Within HSE06 with spin–orbit coupling, holes in LiAsSe2 (Cc) is found to have a highest power factor over relaxation time (300 K) of 15 ×10¹⁰ W/(m K² s), a highest power factor over relaxation time (600 K) of 33 ×10¹⁰ W/(m K² s) and a highest power factor over relaxation time (900 K) of 47 ×10¹⁰ W/(m K² s).
Electron transport in IrBiCa2O8 (Cmmm) was studied in HSE06 with spin–orbit coupling (remark: The electrons are so heavy that they may hop rather than move in bands, which the calculation assumes), where its highest power factor over relaxation time (300 K) equals 14 ×10¹⁰ W/(m K² s), its highest power factor over relaxation time (600 K) equals 11 ×10¹⁰ W/(m K² s) and its highest power factor over relaxation time (900 K) equals 8.6 ×10¹⁰ W/(m K² s).
Within r2SCAN with spin–orbit coupling, electron transport in UPb2CaO6 (P2_1/c) (remark: The undoped crystal's own electrons and holes change the coefficient by 10 μV/K or more up to 10¹⁸ per cm³ at 900 K, and the second set's often at heavier doping and lower temperature too. Those values hang on the gap, and on giving electrons and holes the same relaxation time. r2SCAN usually makes a gap too narrow. HSE06 gives these bands a gap of 3.03 eV; The electrons are so heavy that they may hop rather than move in bands, which the calculation assumes) is found to have a highest power factor over relaxation time (300 K) of 3.4 ×10¹⁰ W/(m K² s), a highest power factor over relaxation time (600 K) of 2.6 ×10¹⁰ W/(m K² s) and a highest power factor over relaxation time (900 K) of 2.0 ×10¹⁰ W/(m K² s).
Holes in the valence band of TaCu3TeSe2S (Cm) was studied in HSE06 with spin–orbit coupling, where its highest power factor over relaxation time (300 K) equals 5.7 ×10¹⁰ W/(m K² s), its highest power factor over relaxation time (600 K) equals 19 ×10¹⁰ W/(m K² s) and its highest power factor over relaxation time (900 K) equals 34 ×10¹⁰ W/(m K² s).